Ru substituting for Sc at the coincidence interface of Al3Sc(111) with Ru(0001), one solute atom per 0.87 nm², matched at 3:13 surface cells, rotated by 16.1°, Ru strained by 2.7% and 2.7%; r2SCAN (remark: not checked against measurements; an idealized interface, with no sites tried inside the Ru; the conductor would break within itself first); substitutional-solute segregation energy to the Al3Sc fracture surface from bulk Al3Sc (negative for favorable segregation): -1.26 eV